Crystal & System & Method & Remark & Result \\
\hline
α-cristobalite SiO2(101) with 4.9 NH2 per nm² & reaction N-H* + AlCl3 → N-AlCl2* + HCl (first ligand exchange), 1.63 nm² cell & ωB97M-V//r2SCAN+rVV10 & r2SCAN+rVV10 missed its lab check on barriers; a higher saddle may lie on the way; the surface is metastable, as it has a lower form & activation barrier relative to the adsorbed state 1.18 eV; ETS − E(separated reactants) -1.13 eV; activation energy of the reverse reaction starting from the adsorbed products 0.16 eV; energetic span δE, max(Ej − Ei) with state j after state i, desorption included 1.39 eV \\
the reaction CH2CH* → CH2* + CH* on Ru(0001) & - & harmonic transition-state theory on RPBE//rev-vdW-DF2 & - & log10 of the forward rate constant in s⁻¹ at 200 °C 3.1; log10 of the forward rate constant in s⁻¹ at 300 °C 5.0; log10 of the forward rate constant in s⁻¹ at 400 °C 6.3; lg(k_rev/s⁻¹) at 300 °C, site-normalised, unit coverages 1.6 \\
initially bare a-InGaZnO4 with 6.0 HBr adsorbed per nm² & removal of one surface atom as InBr3(g), 1.16 nm² cell & rev-vdW-DF2//r2SCAN+rVV10 & not checked against measurements; a rebuilt layer, which a real surface needn't reach; an upper bound; one patch of a glass that a learned potential made & minimum removal energy over the sites sampled, any ligands coming from the surface 2.88 eV \\
bare molybdenum(110) & reaction C4H10O3P* + H2O → BuPO3H2 + OH* at a full inhibitor layer of butylphosphonic acid (bound by BuPO3H2 → PC4H10O3* + ½ H2; 5.9 per nm²), 1.54 nm² cell, gas at 10 Pa & transition-state theory on optB88-vdW//r2SCAN+rVV10 & r2SCAN+rVV10 missed its lab check on layers' densities and losses; a higher saddle may lie on the way & log10 of the rate constant of the reverse reaction in s⁻¹ at 250 °C 12.4; log10 of the reaction probability per impingement at T = 250 °C -10.9 \\
amorphous HfO2 surface with OH at an areal density of 6.7 nm⁻² & surface Hf atom (bonded to 6 O, and to I of the adsorbate; 3.3 Å below the adsorbate-free surface's top heavy atom) beside intact adsorbed EtI, coverage 0.84 per nm² & r2SCAN+rVV10 & one small patch, and a learned potential made the glass & shortest Hf–O bond 1.97 Å; Hf-O bond length (max) 2.26 Å; substrate–adsorbate bond distance d(Hf–I) 3.52 Å \\
diffusion of the interstitial H along the Σ5 (310)[001] symmetric tilt grain boundary in CsCl-type NiAl & - & r²SCAN & not checked against measurements & Em along [001] 0.29 eV; Em along [1-30] 1.07 eV; lowest-direction migration energy relative to bulk -0.27 eV; migration barrier in the easiest direction minus the bulk's, plus the segregation energy -1.07 eV \\
Si(111) with every top Si atom bearing a single H & etch step (*Si)GeH3 + HF(g) → *SiH + GeH3F(g) (HF breaking the last Ge-Si back bond), 1.15 nm² cell & r2SCAN+rVV10 & - & zero-point correction to the activation barrier from the adsorbed state -0.11 eV; change in zero-point energy from the separated reactants to the transition state -0.07 eV; zero-point energy correction to the pre-reaction adsorption energy 0.04 eV; zero-point energy correction to the reaction energy, from separated reactants to separated products 0.01 eV \\